DFT results

r²SCAN predicts that SrIn$_4$Bi$_2$ in C2/m (on the lattice of BaIn4Bi2) has an electronic DOS in a window of about ±0.2 eV centered on the Fermi energy of 0.501 states/eV per atom.